## monoclinic Ti₄CrCN₄ (space group C2/m), neutral carbon-on-nitrogen antisite (next to 2 Cr and 4 Ti), 30-atom supercell
PBEsol results
remark: not the ground state
mean radial displacement of the defect's first coordination shell (positive outward): -0.031 Å
max. displacement of host atoms: 0.077 Å

## monoclinic LiRuO₃(001) (space group P2₁/m), 14.2 Å thick film
mBEEF results
remark: doubtful: it includes the strain energy of another functional's geometry
surface energy γ: 0.74 J/m2

## rhombohedral Mg₄Ta₃MnN₈ (space group R3̄m), nitrogen-site phosphorus (next to 3 Mg and 3 Ta), 1/16 substitution
r2SCAN+rVV10 results
remark: doubtful: the cell isn't fully relaxed
substitution energy E_sub: 4.09 eV

## Pt₄In, (100)-oriented slab, thickness ≈ 9 Å, indexed as {310} in the underlying cubic cell, Ni substituted for the outermost Pt
optB86b-vdW results
electronic density of states near the Fermi level (within about 0.2 eV): 1.026 states/eV per atom
spin polarization near the Fermi level: -17.71 %
maximum spin magnetic moment on a single atom: 0.497 Bohr magnetons

## monoclinic AgSn₂As₃(010) (space group Cc), 12.8 Å thick film
HSE06 results
calculated direct band gap: 0.392 eV

## tetragonal MgMnSi (space group P4/nmm), neutral manganese vacancy defect, 24-site supercell, all Δμ = 0 relative to the elemental phases
LDA results
remark: doubtful: it includes the strain energy of another functional's geometry
E_form: 1.61 eV

## trigonal ordered PdTe₁.₂₅S₀.₇₅ (space group P3m1), neutral tellurium-on-sulfur antisite (site 3 of 3), 36-site supercell, all Δμ = 0 relative to the elemental phases
rVV10 results
E_form: -0.26 eV

## rhombohedral Mg₂Au₄AgAl (space group R3̄m)
PET-MAD-S 1.6 (machine-learned potential) results
C44: 23.11 GPa
Poisson's ratio from the Hill-averaged bulk and shear moduli: 0.390
isotropic aggregate V_P: 3.337 km s⁻¹
polycrystalline transverse sound velocity: 1.417 km s⁻¹
θ_D from elastic constants: 185.0 K